HSE gives AlCuPo<sub>2</sub> (I-42d, No. 122) a calculated lowest direct bandgap of 0.65 eV. HSE predicts that Cd4SiSe6 (Cc) has a calculated lowest direct bandgap of 1.79 eV. Experimentally, it has a band gap of 1.74 eV (single crystal, direct, photocurrent quantum yield spectra). HSE predicts that chalcopyrite ZnSiP2 (I-42d) has a calculated lowest direct bandgap of 2.00 eV. In experiments on it, the smallest direct gap is 2.96 eV (300 K, electroreflectance). HSE gives Pb<sub>2</sub>SnP<sub>2</sub>O<sub>8</sub> (C2/c, No. 15) a calculated lowest direct bandgap of 4.20 eV. r²SCAN predicts that Al<sub>6</sub>Ca<sub>4</sub>O<sub>12</sub>S (I-43m, No. 217) has a calculated lowest direct bandgap of 4.25 eV. HSE predicts that CuPN2 (I-42d) has a calculated lowest direct bandgap of 3.66 eV. LDA gives Li<sub>2</sub>SO<sub>4</sub> (I-42d, No. 122) a calculated lowest direct bandgap of 6.36 eV. HSE gives alpha-MgCl<sub>2</sub> (R-3m, No. 166) a calculated lowest direct bandgap of 6.97 eV. When it is measured, the band gap is 9.2 eV. r2SCAN+rVV10 gives AlInMgO<sub>4</sub> (C2/m, No. 12) a calculated lowest direct bandgap of 3.42 eV. HSE gives antifluorite PtK<sub>2</sub>Cl<sub>6</sub> a calculated lowest direct bandgap of 3.11 eV. r2SCAN+rVV10 predicts that Ca<sub>4</sub>SrO<sub>5</sub> (I4/m, No. 87) has a calculated lowest direct bandgap of 4.06 eV. HSE gives ZnSb<sub>2</sub>F<sub>12</sub> (R-3, No. 148) a calculated lowest direct bandgap of 6.59 eV. HSE predicts that BeKP (P4/nmm, No. 129) has a calculated lowest direct bandgap of 2.02 eV. r2SCAN+rVV10 predicts that ilmenite-type BiNaO<sub>3</sub> has a calculated lowest direct bandgap of 1.86 eV. HSE gives LiAsF<sub>6</sub> (R-3, No. 148) a calculated lowest direct bandgap of 8.46 eV. HSE predicts that LuNa<sub>3</sub>Br<sub>6</sub> (P2<sub>1</sub>/c, No. 14) has a calculated lowest direct bandgap of 5.55 eV. HSE predicts that beta-ZrNBr has a calculated lowest direct bandgap of 3.06 eV. r²SCAN gives Cs6AcSc(AsO4)4 (C2/m) a calculated lowest direct bandgap of 4.38 eV. HSE gives LiBiO3 (C2/m) a calculated lowest direct bandgap of 2.44 eV. Experiment gives LiBiO3 (Pccn) an optical gap of 1.8 eV (diffuse reflectance). r²SCAN gives M'-type TaGdO<sub>4</sub> a calculated lowest direct bandgap of 4.75 eV. HSE gives SnNa<sub>2</sub>S<sub>2</sub> (Pnma, No. 62) a calculated lowest direct bandgap of 2.46 eV. HSE predicts that Ca<sub>4</sub>S<sub>3</sub>F<sub>2</sub> (R-3m, No. 166) has a calculated lowest direct bandgap of 4.71 eV. r²SCAN predicts that ZnNa<sub>2</sub>Cl<sub>4</sub> (Pnma, No. 62) has a calculated lowest direct bandgap of 5.34 eV. HSE06+D3 gives Nb<sub>2</sub>WO<sub>12</sub>Se<sub>2</sub> (R-3, No. 148) (nonmagnetic calculation) a calculated lowest direct bandgap of 3.11 eV and a volumetric mass density of 4.95 g/cm^3.